Calculated properties

The (100) surface of SrAuP (I41md) (6.4 Å film) was studied in r²SCAN+D3(BJ) (remark: doubtful), where its density of states within about 0.2 eV of the Fermi level equals 0.387 states/eV per atom.
The (112̄0) surface of IrBa (R3̄m) (t_film = 8.7 Å) was studied in DFT-PBEsol (remark: doubtful), where its density of states within about 0.2 eV of the Fermi level equals 0.958 states/eV per atom.
The (001) surface of Au₄Ca₃Ge₂ (C2/m) (t_film = 15.9 Å) was studied in DFT (r2SCAN), where its density of states within about 0.2 eV of the Fermi level equals 0.461 states/eV per atom.
The (110) surface of BaAu2Al3 (C2/m) (4.2 Å film) was studied in DFT (r2SCAN), where its density of states within about 0.2 eV of the Fermi level equals 0.366 states/eV per atom.
The (112̄0) surface of Al₃Pd₄Ti (R3̄m) (t_film = 8.7 Å) was studied in r²SCAN+SOC, where its density of states within about 0.2 eV of the Fermi level equals 0.543 states/eV per atom.
The (010) surface of Al₈CuRh₂ (C2/m) (t_film = 20.4 Å) was studied in DFT (LDA), where its density of states within about 0.2 eV of the Fermi level equals 0.354 states/eV per atom.
Within DFT (r2SCAN), the (101) surface of Ni₅Co (P4/mmm) (t_film = 7.1 Å) is found to have a density of states within about 0.2 eV of the Fermi level of 0.967 states/eV per atom, a spin polarisation near the Fermi level of -69.54 % and a largest spin moment on one atom of 2.071 μB.
The (110) surface of ZnRuHf₂ (P4/mmm) (t_film = 13.6 Å) was studied in hybrid DFT (HSE06), where its density of states within about 0.2 eV of the Fermi level equals 0.396 states/eV per atom.
The (001) surface of Nb₂Ti₂C₃ (C2/m) (t_film = 15.8 Å) was studied in v2-sregTM, where its density of states within about 0.2 eV of the Fermi level equals 0.557 states/eV per atom.
CrMo₄ (I4/m) was studied in OFR2, where its density of states within about 0.2 eV of the Fermi level equals 0.669 states/eV per atom.
The (0001) surface of Ti2W3 (R-3m) (13.7 Å film) was studied in DFT (LDA), where its density of states within about 0.2 eV of the Fermi level equals 1.153 states/eV per atom.
The (010) surface of MgIn2 (Cm) (6.7 Å film) was studied in HSEsol, where its density of states within about 0.2 eV of the Fermi level equals 0.323 states/eV per atom.
Within DFT (r2SCAN), the (110) surface of Cu₆Ag (Immm) (t_film = 10.5 Å) is found to have a density of states within about 0.2 eV of the Fermi level of 0.317 states/eV per atom.
The (001) surface of IrInO4 (P21/c) (13.1 Å film) was studied in DFT (r2SCAN), where its density of states within about 0.2 eV of the Fermi level equals 0.414 states/eV per atom.
The (110) surface of Ti2NbIn (Fm-3m) (9.2 Å film) was studied in hybrid DFT (HSE06), where its density of states within about 0.2 eV of the Fermi level equals 0.703 states/eV per atom.
Within HISS, the (110) surface of CrMo₃ (P4/mmm) (t_film = 6.5 Å) (remark: doubtful) is found to have a density of states within about 0.2 eV of the Fermi level of 0.604 states/eV per atom.